{"formula": "F-covered Rh(111) at a coverage of 16.1 F atoms/nm², starting from the clean surface", "case": "removal of one surface atom as RhF3(g), surface area of 0.75 nm² per cell", "xc": "RPBE//r2SCAN+rVV10", "remark": "not checked against measurements; a rebuilt layer, which a real surface needn't reach; an upper bound; r2SCAN+rVV10's magnetism here may be an artefact", "lowest-energy removal cost among the sites examined, any ligands taken off the surface [eV]": 1.56}
{"formula": "hydroxylated rutile SnO2(110) with 4.7 terminal OH and 4.7 bridging OH per nm²", "case": "reaction OH* + HCOOH → O2CH* + H2O (surface group's replacement), A = 1.29 nm² per surface cell", "xc": "transition-state theory on HSE06-D3(BJ)//r2SCAN+rVV10", "remark": "not checked against measurements; sensitive to the slab's thickness", "lg(r/s⁻¹) per free surface site, gas → TS, 1 Torr, 100 °C": -4.7, "lg(r/s⁻¹) per free surface site, gas → TS, 1 Torr, 200 °C": -3.6, "lg(r/s⁻¹) per free surface site, gas → TS, 1 Torr, 300 °C": -2.9, "lg(r/s⁻¹) per free surface site, gas → TS, 1 Torr, 400 °C": -2.4, "log10 of the rate constant in s⁻¹ from the adsorbed state at 100 °C": -3.3, "log10 of the rate constant in s⁻¹ from the adsorbed state at 200 °C": -0.1}
{"formula": "tetragonal strontium titanate", "case": "Au_Ti center, total magnetic moment 1 μB for q = 0 and 0 μB for q = -1", "xc": "HISS + one-dimensional multiphonon theory with HSE06 coupling", "remark": "one charge is never the lowest (negative U); depends on the cell's size; may include a distortion of the host itself; such values missed their lab check badly, and real capture can be far faster", "σ_n (direct multiphonon, 300 K, q = 0) [cm²]": 8e-16}
{"formula": "La/Mo co-substituted Pca2₁ Hf0.5Zr0.5O2 (La on 12.5% of cation sites, Mo on 6.25% of cation sites)", "case": "stress-free, single Hf13Zr13La4Mo2O64 special quasirandom structure, collective polarization reversal through the nonpolar tetragonal intermediate", "xc": "PBEsol", "remark": "the same calculation in r2SCAN+rVV10 missed its lab check; probably an upper bound; real films switch at far lower fields", "intrinsic E_c from the steepest slope of the path (forward) [MV/cm]": 5.4, "intrinsic E_c from the steepest slope of the path (backward) [MV/cm]": 4.4}
{"formula": "ruthenium monosilicide", "sg": "Pm-3m", "case": "Rh_Ru center, chemical-potential range limited by precipitation of the pure elements or by vacancies forming spontaneously, without other compounds as competing phases", "xc": "RPBE on r2SCAN geometries", "remark": "not checked against measurements", "solution energy of Rh under Ru-rich conditions, relative to bulk Rh [eV]": -0.53, "solution energy of Rh under Si-rich conditions, relative to bulk Rh [eV]": -1.00}
{"formula": "bare Ir(111)", "case": "C atom (in a molecule with no bond to the surface; bonded to H, N and 2 C; one of 2 alike) of intact adsorbed SiH3(NiPr2), coverage 0.98 per nm²", "xc": "RPBE ΔSCF on r2SCAN+rVV10 geometries", "remark": "not checked against measurements; at best metastable, as a reacted form is lower", "core-level C 1s binding-energy shift (relative to C bonded to H, N and 2 C in gaseous SiH3(NiPr2), after adding the adsorbate-free surface's work function) [eV]": -1.27}
{"formula": "gaseous MoCl5(NH2)", "case": "name: amidopentachloromolybdenum", "xc": "ωB97M-V//ωB97X-D3(BJ)", "remark": "not checked against measurements; unsure, as CCSD(T) disagrees", "ionization energy (adiabatic, cation rearranged) [eV]": 8.46, "anion vertical detachment energy [eV]": 4.86}
{"formula": "aqueous reaction of water with the SiO2 model cluster SiF3-OSiH3 that breaks the Si–O bond", "case": "model with 6 extra explicit waters, reacting associatively in pure water", "xc": "ωB97M-V/C-PCM//B3LYP-D4", "remark": "this method missed its lab check", "Gibbs energy change ΔG for forming the prereaction complex from the separated reactants at 25 °C [kJ/mol]": 25.3, "free energy of intermediate 1 (adduct) at 25 °C with respect to the separated reactants [kJ/mol]": 9.3, "Gibbs free energy change from the isolated reactants to the second transition state (hydrogen transfer) at 25 °C [kJ/mol]": 16.5, "second-intermediate free energy referenced to the free reactants (adduct, 25 °C) [kJ/mol]": 12.9, "free energy of the product complex with respect to the isolated reactants at 25 °C [kJ/mol]": 24.9}
{"formula": "niobium carbide", "sg": "Fm-3m", "case": "vacancy-assisted Sb migration, on the C sublattice, in a pair with one C vacancy", "xc": "PBEsol on r2SCAN geometries", "remark": "the same calculation in r2SCAN missed its lab check; the ideal crystal is unstable in this method", "extrinsic diffusion activation energy (fixed vacancy concentration) [eV]": 3.16}
{"formula": "reaction cyclo[CCCHCHCH]* → CCHCHCHC* on Mo(110) precovered with 10.7 O per nm²", "case": "in-plane cell area 1.12 nm²", "xc": "rev-vdW-DF2", "remark": "this method missed its lab check on clean surfaces' barriers; the layer rearranges into a higher form than its reference, and a lower one may exist; the layer has a lower arrangement that the search missed", "reverse activation barrier from the adsorbed product [eV]": 1.13}
{"formula": "O vacancy near the interface of amorphous HfO2 on single-layer WS2", "case": "3.0 Å deep in the a-HfO2 layer measured from interface 2, bonded to 4 Hf", "xc": "TASK", "remark": "one site in one model; one charge is only metastable; the same calculation in HSE06 missed its lab check", "thermodynamic charge transition level ε(+1/0) relative to the valence band maximum of monolayer WS2 [eV]": 2.49}
{"formula": "reaction Al(CH3)2Cl* → Al(CH3)2* + Cl* on Al-terminated RuAl(100) precovered with 5.6 Cl per nm²", "case": "in-plane cell area 1.07 nm²", "xc": "harmonic transition-state theory on RPBE//rev-vdW-DF2", "remark": "the search may have missed a lower arrangement of the layer; only an estimate, as no saddle converged; may be too fast, as any rise to the separated fragments isn't counted", "log10(k_1/s⁻¹), forward step, T = 200 °C": 2.2, "log10(k_1/s⁻¹), forward step, T = 300 °C": 4.1, "log10(k_1/s⁻¹), forward step, T = 400 °C": 5.5}